First-principles data

r2SCAN+rVV10 gives tin diselenide (SnSe2) (space group R-3m, rhombohedral) (at 1.5 GPa) a ΔV/V_0 of -4.827 %.
r2SCAN gives GaInN2 (space group R3m, rhombohedral) (at 4 GPa) a ΔV/V_0 of -2.356 %.
r2SCAN predicts that La2Ge2Se (space group R-3m, rhombohedral) (at 2 GPa) has a ΔV/V_0 of -2.835 %.
HSE06 predicts that Tl2HgSiSe4 (space group I-42m) (at 1 GPa) has a ΔV/V_0 of -3.592 %.
r2SCAN gives beta-germanium nitride (at 15 GPa) a ΔV/V_0 of -6.415 %.
r2SCAN+D3(BJ) gives GeSiC2 (space group P-6m2, hexagonal) (at 1.5 GPa) a ΔV/V_0 of -4.537 %.
r2SCAN predicts that Sc2PBi (space group P63/mmc, hexagonal) (at 1 GPa) has a ΔV/V_0 of -1.228 %.
r2SCAN gives hexagonal lithium phosphide (at 9 GPa) a ΔV/V_0 of -14.61 %.
HSE06 gives Al5AsSb4 (space group R3m) (at 1.5 GPa) a ΔV/V_0 of -2.394 %.
r2SCAN gives Ga2V2Y (space group I4/mmm, tetragonal) (at 15 GPa) a ΔV/V_0 of -10.02 %.
HSE06+D3 predicts that xenon (Xe) (space group P63/mmc, hexagonal) (at 4.5 GPa) has a ΔV/V_0 of -41.97 %.
r2SCAN gives In2AsN (space group P4/mmm) (at 4 GPa) a ΔV/V_0 of -3.670 %.
r2SCAN predicts that hcp rhodium (at 8 GPa) has a ΔV/V_0 of -2.637 %.
r2SCAN predicts that Al3As2Sb (space group I-4m2, tetragonal) (at 6 GPa) has a ΔV/V_0 of -7.231 %.
r2SCAN predicts that SnSi7 (space group I-42m, tetragonal) (at 1 GPa) has a ΔV/V_0 of -1.107 %.
r2SCAN gives Al2PtHf6 (space group P-62m, hexagonal) (at 4 GPa) a ΔV/V_0 of -2.871 %.